{"compound": "free pair of neutral beryllium and tungsten atoms", "system": "Φ = V/VC, with VC the bare-nucleus Coulomb repulsion, lowest electronic state found", "method": "scalar-relativistic r2SCAN", "remark": "not checked against measurements; lacks spin-orbit coupling, which matters here", "screening function (1.3 Å apart)": 0.00302, "screening function (1.4 Å apart)": 0.00210, "screening function (1.5 Å apart)": 0.00142, "screening function (1.6 Å apart)": 0.000925, "screening function (1.8 Å apart)": 0.000204, "screening function (2 Å apart)": -0.000436}
{"compound": "free pair of neutral iodine and iridium atoms", "system": "Φ = V/VC, with VC the bare-nucleus Coulomb repulsion, lowest electronic state found", "method": "scalar-relativistic r2SCAN", "remark": "not checked against measurements", "screening function (0.9 Å apart)": 0.00787, "screening function (1 Å apart)": 0.00553, "screening function (1.1 Å apart)": 0.00390}
{"compound": "an isolated pair of neutral Kr and Ru atoms", "system": "lowest electronic state found, the interaction energy over the bare nuclei's repulsion", "method": "scalar-relativistic r2SCAN", "remark": "not checked against measurements", "screening function (0.8 Å apart)": 0.0168, "screening function (0.9 Å apart)": 0.0119, "screening function (1 Å apart)": 0.00833, "screening function (1.1 Å apart)": 0.00582, "screening function (1.2 Å apart)": 0.00406, "screening function (1.3 Å apart)": 0.00286}
{"compound": "free pair of neutral potassium and strontium atoms", "system": "Φ = V/VC, with VC the bare-nucleus Coulomb repulsion, lowest electronic state found", "method": "scalar-relativistic r2SCAN", "remark": "not checked against measurements", "screening function (2 Å apart)": 0.00119, "screening function (2.2 Å apart)": 0.000789, "screening function (2.4 Å apart)": 0.000551, "screening function (2.6 Å apart)": 0.000401, "screening function (2.8 Å apart)": 0.000295, "screening function (3 Å apart)": 0.000219}
{"compound": "an isolated pair of neutral H and Mn atoms", "system": "lowest electronic state found, the interaction energy over the bare nuclei's repulsion", "method": "scalar-relativistic r2SCAN", "remark": "not checked against measurements", "screening function (0.6 Å apart)": 0.0593, "screening function (0.7 Å apart)": 0.0399, "screening function (0.8 Å apart)": 0.0264, "screening function (0.9 Å apart)": 0.0164, "screening function (1 Å apart)": 0.00893, "screening function (1.1 Å apart)": 0.00327}
{"compound": "free pair of neutral gallium and platinum atoms", "system": "Φ = V/VC, with VC the bare-nucleus Coulomb repulsion, lowest electronic state found", "method": "scalar-relativistic r2SCAN", "remark": "not checked against measurements", "screening function (0.35 Å apart)": 0.0841, "screening function (0.4 Å apart)": 0.0656, "screening function (0.45 Å apart)": 0.0520, "screening function (0.5 Å apart)": 0.0415, "screening function (0.6 Å apart)": 0.0261, "screening function (0.7 Å apart)": 0.0167}
{"compound": "free pair of neutral copper and hafnium atoms", "system": "Φ = V/VC, with VC the bare-nucleus Coulomb repulsion, lowest electronic state found", "method": "scalar-relativistic r2SCAN", "remark": "not checked against measurements", "screening function (0.35 Å apart)": 0.0866, "screening function (0.4 Å apart)": 0.0665, "screening function (0.45 Å apart)": 0.0520, "screening function (0.5 Å apart)": 0.0413, "screening function (0.6 Å apart)": 0.0265, "screening function (0.7 Å apart)": 0.0167}
{"compound": "an isolated pair of neutral Be and Na atoms", "system": "lowest electronic state found, the interaction energy over the bare nuclei's repulsion", "method": "scalar-relativistic r2SCAN", "remark": "not checked against measurements", "screening function (2 Å apart)": 0.00283, "screening function (2.2 Å apart)": 0.000689, "screening function (2.4 Å apart)": -0.000720, "screening function (2.6 Å apart)": -0.00156}
{"compound": "an isolated pair of neutral Ru and Re atoms", "system": "lowest electronic state found, the interaction energy over the bare nuclei's repulsion", "method": "scalar-relativistic r2SCAN", "remark": "not checked against measurements", "screening function (0.35 Å apart)": 0.0806, "screening function (0.4 Å apart)": 0.0630, "screening function (0.45 Å apart)": 0.0493, "screening function (0.5 Å apart)": 0.0386, "screening function (0.6 Å apart)": 0.0248, "screening function (0.7 Å apart)": 0.0165}
{"compound": "an isolated pair of neutral Cl and Pb atoms", "system": "lowest electronic state found, the interaction energy over the bare nuclei's repulsion", "method": "scalar-relativistic r2SCAN", "remark": "not checked against measurements", "screening function (0.7 Å apart)": 0.0236, "screening function (0.8 Å apart)": 0.0164, "screening function (0.9 Å apart)": 0.0116}
{"compound": "an isolated pair of neutral Sr and In atoms", "system": "lowest electronic state found, the interaction energy over the bare nuclei's repulsion", "method": "scalar-relativistic r2SCAN", "remark": "not checked against measurements", "screening function (0.7 Å apart)": 0.0246, "screening function (0.8 Å apart)": 0.0170, "screening function (0.9 Å apart)": 0.0117, "screening function (1 Å apart)": 0.00829, "screening function (1.1 Å apart)": 0.00601, "screening function (1.2 Å apart)": 0.00444}
{"compound": "free pair of neutral xenon and mercury atoms", "system": "Φ = V/VC, with VC the bare-nucleus Coulomb repulsion, lowest electronic state found", "method": "scalar-relativistic r2SCAN", "remark": "not checked against measurements", "screening function (1.5 Å apart)": 0.00116, "screening function (1.6 Å apart)": 0.000859, "screening function (1.8 Å apart)": 0.000480, "screening function (2 Å apart)": 0.000275, "screening function (2.2 Å apart)": 0.000162, "screening function (2.4 Å apart)": 9.64e-05}
{"compound": "an isolated pair of neutral Xe and Cs atoms", "system": "lowest electronic state found, the interaction energy over the bare nuclei's repulsion", "method": "scalar-relativistic r2SCAN", "remark": "not checked against measurements", "screening function (0.35 Å apart)": 0.0859, "screening function (0.4 Å apart)": 0.0683, "screening function (0.45 Å apart)": 0.0551, "screening function (0.5 Å apart)": 0.0448, "screening function (0.6 Å apart)": 0.0297, "screening function (0.7 Å apart)": 0.0211}
{"compound": "an isolated pair of neutral Cd and Ta atoms", "system": "lowest electronic state found, the interaction energy over the bare nuclei's repulsion", "method": "scalar-relativistic r2SCAN", "remark": "not checked against measurements; lacks spin-orbit coupling, which matters here", "screening function (1.1 Å apart)": 0.00356, "screening function (1.2 Å apart)": 0.00252, "screening function (1.3 Å apart)": 0.00179, "screening function (1.4 Å apart)": 0.00128, "screening function (1.5 Å apart)": 0.000915, "screening function (1.6 Å apart)": 0.000654}
{"compound": "free pair of neutral chlorine and zirconium atoms", "system": "Φ = V/VC, with VC the bare-nucleus Coulomb repulsion, lowest electronic state found", "method": "scalar-relativistic r2SCAN", "remark": "not checked against measurements; r2SCAN's free Zr atom has a configuration that isn't the lowest in CCSD(T)", "screening function (0.9 Å apart)": 0.0175, "screening function (1 Å apart)": 0.0125, "screening function (1.1 Å apart)": 0.00895, "screening function (1.2 Å apart)": 0.00640, "screening function (1.3 Å apart)": 0.00448, "screening function (1.4 Å apart)": 0.00300}
{"compound": "free pair of neutral manganese and krypton atoms", "system": "Φ = V/VC, with VC the bare-nucleus Coulomb repulsion, lowest electronic state found", "method": "scalar-relativistic r2SCAN", "remark": "not checked against measurements", "screening function (0.25 Å apart)": 0.181, "screening function (0.3 Å apart)": 0.143, "screening function (0.35 Å apart)": 0.113, "screening function (0.4 Å apart)": 0.0881, "screening function (0.45 Å apart)": 0.0701, "screening function (0.5 Å apart)": 0.0570}
{"compound": "an isolated pair of neutral Li and Lu atoms", "system": "lowest electronic state found, the interaction energy over the bare nuclei's repulsion", "method": "scalar-relativistic r2SCAN", "remark": "not checked against measurements", "screening function (0.125 Å apart)": 0.368, "screening function (0.15 Å apart)": 0.316, "screening function (0.2 Å apart)": 0.234, "screening function (0.25 Å apart)": 0.176, "screening function (0.3 Å apart)": 0.137, "screening function (0.35 Å apart)": 0.109}
{"compound": "free pair of neutral boron and chlorine atoms", "system": "Φ = V/VC, with VC the bare-nucleus Coulomb repulsion, lowest electronic state found", "method": "scalar-relativistic r2SCAN", "remark": "not checked against measurements", "screening function (0.07 Å apart)": 0.627, "screening function (0.1 Å apart)": 0.532, "screening function (0.125 Å apart)": 0.468, "screening function (0.15 Å apart)": 0.417, "screening function (0.2 Å apart)": 0.339, "screening function (0.25 Å apart)": 0.278}
{"compound": "an isolated pair of neutral Na and V atoms", "system": "lowest electronic state found, the interaction energy over the bare nuclei's repulsion", "method": "scalar-relativistic r2SCAN", "remark": "not checked against measurements", "screening function (0.45 Å apart)": 0.0945, "screening function (0.5 Å apart)": 0.0760, "screening function (0.6 Å apart)": 0.0511}
{"compound": "an isolated pair of neutral Cr and Ni atoms", "system": "lowest electronic state found, the interaction energy over the bare nuclei's repulsion", "method": "scalar-relativistic r2SCAN", "remark": "not checked against measurements", "screening function (2 Å apart)": -0.000200}
{"compound": "free pair of neutral tin and lutetium atoms", "system": "Φ = V/VC, with VC the bare-nucleus Coulomb repulsion, lowest electronic state found", "method": "scalar-relativistic r2SCAN", "remark": "not checked against measurements", "screening function (1.5 Å apart)": 0.000987, "screening function (1.6 Å apart)": 0.000696, "screening function (1.8 Å apart)": 0.000328, "screening function (2 Å apart)": 0.000129, "screening function (2.2 Å apart)": 9.96e-06, "screening function (2.4 Å apart)": -6.24e-05}
{"compound": "free pair of neutral neon and cobalt atoms", "system": "Φ = V/VC, with VC the bare-nucleus Coulomb repulsion, lowest electronic state found", "method": "scalar-relativistic r2SCAN", "remark": "not checked against measurements", "screening function (0.15 Å apart)": 0.358, "screening function (0.2 Å apart)": 0.271, "screening function (0.25 Å apart)": 0.212, "screening function (0.3 Å apart)": 0.172, "screening function (0.35 Å apart)": 0.137, "screening function (0.4 Å apart)": 0.107}
{"compound": "free pair of neutral chlorine and tellurium atoms", "system": "Φ = V/VC, with VC the bare-nucleus Coulomb repulsion, lowest electronic state found", "method": "scalar-relativistic r2SCAN", "remark": "not checked against measurements", "screening function (2 Å apart)": -0.000243, "screening function (2.2 Å apart)": -0.000467}
{"compound": "free pair of neutral chlorine and zinc atoms", "system": "Φ = V/VC, with VC the bare-nucleus Coulomb repulsion, lowest electronic state found", "method": "scalar-relativistic r2SCAN", "remark": "not checked against measurements", "screening function (0.5 Å apart)": 0.0674, "screening function (0.6 Å apart)": 0.0443, "screening function (0.7 Å apart)": 0.0287, "screening function (0.8 Å apart)": 0.0192, "screening function (0.9 Å apart)": 0.0134, "screening function (1 Å apart)": 0.00950}
{"compound": "free pair of neutral yttrium and iodine atoms", "system": "Φ = V/VC, with VC the bare-nucleus Coulomb repulsion, lowest electronic state found", "method": "scalar-relativistic r2SCAN", "remark": "not checked against measurements", "screening function (2.4 Å apart)": -0.000226}
{"compound": "free pair of neutral neon and scandium atoms", "system": "Φ = V/VC, with VC the bare-nucleus Coulomb repulsion, lowest electronic state found", "method": "scalar-relativistic r2SCAN", "remark": "not checked against measurements", "screening function (2.6 Å apart)": 0.000141, "screening function (2.8 Å apart)": 0.000101, "screening function (3 Å apart)": 6.99e-05, "screening function (3.25 Å apart)": 4.12e-05}
{"compound": "an isolated pair of neutral Tc and In atoms", "system": "lowest electronic state found, the interaction energy over the bare nuclei's repulsion", "method": "scalar-relativistic r2SCAN", "remark": "not checked against measurements; r2SCAN's free Tc atom has a configuration that isn't the lowest in CCSD(T)", "screening function (1.8 Å apart)": 0.000407, "screening function (2 Å apart)": 9.21e-05, "screening function (2.2 Å apart)": -6.21e-05, "screening function (2.4 Å apart)": -0.000127}
{"compound": "free pair of neutral silicon and tantalum atoms", "system": "Φ = V/VC, with VC the bare-nucleus Coulomb repulsion, lowest electronic state found", "method": "scalar-relativistic r2SCAN", "remark": "not checked against measurements; lacks spin-orbit coupling, which matters here", "screening function (1.5 Å apart)": 0.00112, "screening function (1.6 Å apart)": 0.000631, "screening function (1.8 Å apart)": 1.3e-06, "screening function (2 Å apart)": -0.000325, "screening function (2.2 Å apart)": -0.000475}
{"compound": "an isolated pair of neutral V and Hg atoms", "system": "lowest electronic state found, the interaction energy over the bare nuclei's repulsion", "method": "scalar-relativistic r2SCAN", "remark": "not checked against measurements", "screening function (0.3 Å apart)": 0.116, "screening function (0.35 Å apart)": 0.0903, "screening function (0.4 Å apart)": 0.0705, "screening function (0.45 Å apart)": 0.0558, "screening function (0.5 Å apart)": 0.0450, "screening function (0.6 Å apart)": 0.0299}
{"compound": "free pair of neutral silicon and selenium atoms", "system": "Φ = V/VC, with VC the bare-nucleus Coulomb repulsion, lowest electronic state found", "method": "scalar-relativistic r2SCAN", "remark": "not checked against measurements", "screening function (0.5 Å apart)": 0.0706, "screening function (0.6 Å apart)": 0.0482, "screening function (0.7 Å apart)": 0.0324, "screening function (0.8 Å apart)": 0.0225, "screening function (0.9 Å apart)": 0.0162, "screening function (1 Å apart)": 0.0119}
{"compound": "free pair of neutral nitrogen and silver atoms", "system": "Φ = V/VC, with VC the bare-nucleus Coulomb repulsion, lowest electronic state found", "method": "scalar-relativistic r2SCAN", "remark": "not checked against measurements", "screening function (0.15 Å apart)": 0.341, "screening function (0.2 Å apart)": 0.266, "screening function (0.25 Å apart)": 0.208, "screening function (0.3 Å apart)": 0.163, "screening function (0.35 Å apart)": 0.130, "screening function (0.4 Å apart)": 0.105}
{"compound": "an isolated pair of neutral Fe and Cs atoms", "system": "lowest electronic state found, the interaction energy over the bare nuclei's repulsion", "method": "scalar-relativistic r2SCAN", "remark": "not checked against measurements", "screening function (2.2 Å apart)": 5.27e-05, "screening function (2.4 Å apart)": -2.51e-05, "screening function (2.6 Å apart)": -7.8e-05}